DFT results

* InAlCl₄ in Pnma, #62: HSE06 computed Eg 4.9 eV
* BiTe2O5I in Amm2, Sb on Te's site: r2SCAN, against HSE06's band edges donor transition level below the conduction band minimum 2.19 eV, energy of the defect's acceptor level (E_VBM = 0) 0.91 eV, depth ΔE of the deepest defect level from the closer of Ec and Ev 0.91 eV
* HgSc2HfS6 in Imma: the study of doping limits (r2SCAN, against HSE06's band edges) depth of the n-type pinning level below the bottom of the conduction band 0.05 eV, p-type pinning energy relative to the VBM 1.16 eV, doping limit (lesser of n-type and p-type) 0.05 eV
* CuZn₄S₄F in P2₁3, #198: r2SCAN computed Eg 1.4 eV
* V₉Hg₂B₁₆ in P-6m2, #187: r2SCAN magnetic moment 0.0 Bohr magnetons per atom
* Cd₄ZnBe₃S₈ in P1, #1, (1-20) surface plane: r2SCAN+rVV10 surface energy per unit area 0.6 J m⁻²
* Ac₆WO₁₂ in R-3, #148, (21-31) surface plane, against: Si: HSE06, as a correction to r2SCAN+rVV10 (remark: about 0.3 eV less on a face of like energy) HSE06 ionization potential 6.09 eV, HSE06 electron affinity 1.66 eV
* spinel AlV₂O₄ in Fd-3m, #227: r2SCAN computed direct gap Eg^dir 0.43 eV
* YSc₃C₃ in R3c, #161: r2SCAN cell volume per atom 14 A^3/atom
* WMoOsB in Cmc2₁, #36, (010) surface plane: r2SCAN surface energy per unit area 2.8 J m⁻²
* Sc2PtGe6 in Cmmm, elements: metals: r2SCAN minimum swap energy ΔE_swap over pairs of unlike atoms 1.26 eV
* MgHfN₂ in R-3m, #166: r2SCAN electronic part of the relative permittivity at the r²SCAN level 7.18